Simulation summary

r2SCAN+rVV10 predicts that Ca3SnTe4 in I4/mmm has a magnetic moment per atom of 0.00 Bohr magnetons per atom.
r2SCAN meta-GGA gives La7YBi7IO32 in P1 a magnetic moment per atom of 0.00 Bohr magnetons per atom.